First-principles data

r2SCAN+rVV10 gives Rb$_{2}$Ca$_{2}$BiP (space group #99) a valence-band separation E$_{v1}$ − E$_{v2}$ of 0.00 eV. r2SCAN meta-GGA predicts that monoclinic ordered K$_{1.5}$Na$_{0.5}$PuO$_3$ (space group C2/c, #15) has a minimum plutonium–oxygen bond distance d$_{min}$ of 2.25 Å, a minimum sodium–oxygen bond distance d$_{min}$ of 2.51 Å and a minimum potassium–oxygen bond distance d$_{min}$ of 2.64 Å.